Within DFT-LDA, the (100) surface plane of lithium iron nitride (LiFeN) (space group Pmn21) (4.3 Å thick) (remark: doubtful) is found to have a largest atomic spin magnetic moment of 2.120 μ_B.

Neutral rhodium on the indium site in Rh-Pt-In compound RhPt5In2 (space group Pbam) (32-atom host supercell, chemical potentials taken from the elemental phases) was studied in r²SCAN, where its formation enthalpy equals 1.79 eV.

ordered ZnSe0.4Te0.6 (space group Imm2) was studied in DFT-LDA, where its electron effective mass equals 0.07 m0.

The (001) surface plane of Ca-Ir-Al compound Ca2Ir2Al3 (space group C2/m) (12.8 Å thick) was studied in HSE, where its work function Φ equals 3.65 eV.

Within mBEEF, a neutral bismuth vacancy (site 1 of 2) in calcium bismuth zirconium oxide (CaBi2ZrO6) (space group R3) (supercell size: 30 atoms) is found to have a net spin magnetic moment per cell of 1 μ_B and a largest atomic spin magnetic moment of 0.299 μ_B.

The (11-20) surface of Ni3Cu (space group R-3m) (4.9 Å film) was studied in PET-OMat-S (machine-learned potential), where its surface formation energy equals 2.30 J/m^2.

Within GW (G0W0 from r2SCAN), a free-standing 2D crystal of gallium aluminum selenide (GaAlSe3) (space group Cmc21) (layer number N = 1) is found to have a calculated lowest direct bandgap of 3.618 eV.

Within MGGAC, zirconium manganese aluminum silicide (Zr3MnAl3Si2) (space group P-62m) is found to have a density of states within about 0.4 eV of the Fermi energy of 0.436 states/eV per atom.

Hf2Sn3S9Se (space group Cm) was studied in rev-vdW-DF2, where its formation enthalpy equals -0.95 eV atom⁻¹.

the Li-Zr-Cu-Au compound LiZrCu2Au2 (space group Imm2) was studied in DFT-LDA (remark: doubtful: it includes the strain energy of another functional's geometry), where its mixing energy relative to LiZrCu4 and LiZrAu4 in the F-43m structure equals -76.94 meV/atom.

Cd substituting for Li in Li2CuAsS4 (space group I-42m) (1 in 8) was studied in PET-OMat-S (machine-learned potential), where its substitution energy equals 1.36 eV.

A free-standing 2D crystal of hafnium niobium selenide (HfNb2Se6) was studied in r²SCAN, where its length of lattice vector a equals 3.599 Å, its b equals 18.76 Å and its thickness t measured between outermost atomic centres equals 3.340 Å.

Within GGA-PBEsol, zinc replacing aluminum (next to 3 Al, 8 Ru and 3 Ti) in Ti-Ru-Pt-Al compound Ti2Ru4PtAl3 (space group Cm) (1/9 substitution) (remark: doubtful: it relaxed to a cell whose proportions differ from the given one's by over 8%) is found to have a substitution energy of 1.65 eV.

Within GGA-PBEsol, a neutral native yttrium interstitial in yttrium tungsten oxide (YW4O12) (space group I4/mmm) (supercell size: 34 atoms) is found to have a density of states within about 0.4 eV of the Fermi energy of 0.245 states/eV per atom.

Sc2SiSe(10-10) surface (space group R-3m) (10.9 Å thick) was studied in GGA-PBEsol, where its density of states within about 0.2 eV of the Fermi energy equals 0.503 states/eV per atom.

the Ta-Ti-W-Mo compound TaTiW2Mo2 (space group I4/mmm) was studied in r²SCAN, where its bulk modulus B0 equals 247 GPa.

The (10-10) surface plane of Co-Pt compound CoPt2 (space group P-62m) (18.9 Å thick) was studied in GGA-PBEsol, where its surface formation energy equals 2.09 J/m^2.

Within optPBE-vdW, the Mg-Sc-Hf compound MgSc2Hf (space group R-3m) (remark: doubtful: it includes the strain energy of another functional's geometry) is found to have a formation enthalpy of 0.01 eV atom⁻¹.

Within r²SCAN, zinc replacing aluminum in FeSi-type PdAl (1/16 substitution) is found to have a length of lattice vector a of 4.865 Å, an avg. dopant–NN distance (7 neighbors) of 2.634 Å and a change in average atomic volume of 0.015 %.

the Zr-Co-Au compound Zr2Co2Au (space group P4/mbm) was studied in EAM (force field) (remark: doubtful: it relaxed to a cell whose proportions differ from the given one's by over 8%), where its V/N equals 17.1 Å³/atom.

The (110) surface of GaTaO4 (space group C2/m) (3.6 Å film) was studied in r²SCAN, where its conduction band minimum below the vacuum level equals 3.42 eV.

Within r2SCAN+D3(BJ), a sheet of SrS2O6 (space group R3) (3 layers) is found to have a calculated lowest direct bandgap of 6.175 eV.

Within r²SCAN, Ca2CdSbBi (space group Cmc21) (remark: without LO-TO splitting) is found to have a top zone-centre optical mode of 226 cm-1.

Within DFT-LDA, lead replacing yttrium (site 2 of 2) in h-yttrium indate (1/6 substitution) is found to have a net spin magnetic moment per cell of 0.936 μ_B and a largest atomic spin magnetic moment of 0.209 μ_B.

Within rVV10, a neutral Pt vacancy (site 1 of 3) in V2Pt3Se5Te5 (space group P1) (30-atom cell, from the pure elements) is found to have a formation enthalpy of 1.42 eV.

Within GGA-PBEsol, the (11-20) surface of Co4Pt2Cu (space group R-3m) (6.5 Å film) is found to have a mean NN distance of 2.402 Å, a film thickness (nucleus to nucleus) of 5.330 Å and a shortest nearest-neighbor distance of 2.293 Å.

indium iron iridium oxide (InFeIr2O7) (space group Imma) was studied in GGA-PBEsol (remark: not the ground state), where its ρ_calc equals 9.283 g cm⁻³, its mean NN distance equals 1.987 Å, its length of lattice vector a equals 6.911 Å, its b equals 6.989 Å, its unit-cell edge length c equals 9.882 Å and its avg. distance from In to its 8 NNs equals 2.333 Å.

Within mBEEF, FrLuS2 (space group R-3m) is found to have a V/N of 28.8 Å³/atom.

indium gallium telluride (InGaTe3) (space group P21/c) was studied in HSE, where its length of lattice vector a equals 7.494 Å, its b equals 8.258 Å, its unit-cell edge length c equals 13.44 Å, its ρ_calc equals 5.387 g cm⁻³, its mean NN distance equals 2.659 Å and its β (conventional cell) equals 122.7 degrees.

Germanium replacing antimony (site 3 of 4) in antimony(III) sulfide (space group P-1) (1/16 substitution) was studied in HSE06+D3(BJ) (remark: doubtful: a missing or small moment may come from starting with too little spin, or none), where its calculated largest energy gap near the Fermi level equals 2.107 eV and its calculated gap between the highest occupied and lowest unoccupied levels equals 0.000 eV. Measurements on undoped Sb2S3 (Pnma) find a band gap of 1.78 eV (direct).

Within r2SCAN+D3(BJ), molybdenum vanadium rhenium sulfide (Mo2VReS8) (space group Cm) is found to have a length of lattice vector a of 24.38 Å, a b of 3.184 Å and a unit-cell edge length c of 5.490 Å.

Neutral silicon on the cobalt site in cobalt aluminum silicide (CoAlSi) (space group P21/m) (supercell size: 36 atoms) was studied in GGA-PBEsol, where its density of states within about 0.4 eV of the Fermi energy equals 0.423 states/eV per atom.